First-principles data

Al4TeS5 [P1] by r2SCAN+D3(BJ) (remark: doubtful: it includes the strain energy of another functional's geometry) → alloy formation enthalpy from the Cc parent compounds Al2Te3 and Al2S3 29.64 meV per atom